DFT results

hydrogen-terminated Si(001) 2×1 surface, band of the antisymmetric B-H stretch of BH2 bonded to two Ge (one mode per cell) at the reacting site after the step BH3(g) + H* → BH2* + H2(g) (at a surface Ge atom next to Ge), 2.4 nm² cell
functional: DFT-PBEsol
remark: not checked against measurements; the product may have lower forms
surface-normal component of the infrared intensity per cell: 0.0 km/mol

α-cristobalite SiO2(101) slab bearing 4.9 single silanols (≡Si-OH) per square nanometer of surface, band of the O-H stretch of weakly hydrogen-bonded OH bonded to Si (one mode per cell) at the reacting site after the step O-H* + SiMe2(NMe2)2 → O-SiMe2(NMe2)* + HNMe2, 1.6 nm² cell
functional: rev-vdW-DF2
remark: not checked against measurements; the product may have lower forms
surface-normal component of the infrared intensity per cell: 5.8 km/mol